First-principles data

- Pb7Sn3 (C2/m, no. 12), (001) in-plane biaxial strain of +2%, no out-of-plane cell relaxation: DFT-PBEsol density of states N(E) averaged over approximately EF ± 0.2 eV 0.507 states/eV per atom, mean in-plane normal stress in the tension-positive convention 2.107 GPa
- Ta3InC (Cmcm, no. 63): optB88-vdW density of states N(E) averaged over approximately EF ± 0.2 eV 0.419 states/eV per atom
- Ag2MgGeSe2Te2 (C2, no. 5): GW (G0W0 from r2SCAN) calculated direct band gap 1.047 eV
- Y3LuO6 (P3m1, no. 156): DD-RSH-CAM calculated direct band gap 7.198 eV
- Sc2InY2N5 (C2/m, no. 12): DFT-PBEsol bulk modulus B 181 GPa
- NaAgTiF6 (P312, no. 149): SevenNet-l3i5+D3(BJ) (machine-learned potential) (remark: without LO-TO splitting) highest optical phonon frequency at Γ 555 cm-1
- Ba2CuAgN (P4/mmm, no. 123): DFT-PBEsol (remark: without LO-TO splitting) highest optical phonon frequency at Γ 649 cm-1
- ordered AlSb0.25As0.75 (Pm-3m, no. 221): DFT-PBEsol atomic volume 19.4 Å^3/atom